crystal  symmetry  case  functional  remark  net magnetization [μB per atom]
MnCo3Ga2  P-3m1  at 3 GPa  DFT-PBEsol  -  0.71
Fe7Ni2  P-3m1, trigonal  -  DFT (LDA)  -  2.06
wolframite-type NiMoO4  P2/c  -  DFT-PBEsol  -  0.33
BiIrO8Tl2  Cmmm, orthorhombic  -  rSCAN  -  0.16
Li4NpO5  I4/m, tetragonal  -  PBEsol+U  -  0.10
Li5MnPt6  Immm, orthorhombic  ferromagnetic (001) planes stacked antiferromagnetically  DFT (r2SCAN)  -  0.00
Co4GeMn2Si  P4/mmm, tetragonal  +2% biaxial strain parallel to (001), zero out-of-plane strain  DFT (r2SCAN)  -  1.25
Ga4Mn  Im-3m, cubic  +2% biaxial strain parallel to (110), zero out-of-plane strain  DFT (r2SCAN)  not the ground state  0.18
Cl2F6Fe  R-3, rhombohedral  -  rev-vdW-DF2  -  0.22
Al6Co  R-3m, rhombohedral  ferromagnetic (0001) planes stacked antiferromagnetically  MS-PBEl  -  0.00
Mn4Se3S  P-43m  -  DFT (r2SCAN)  not the ground state  2.50
Ce2Ru2Al2C  C2/m  -0.5% uniaxial strain along [100]  HSEsol  -  0.29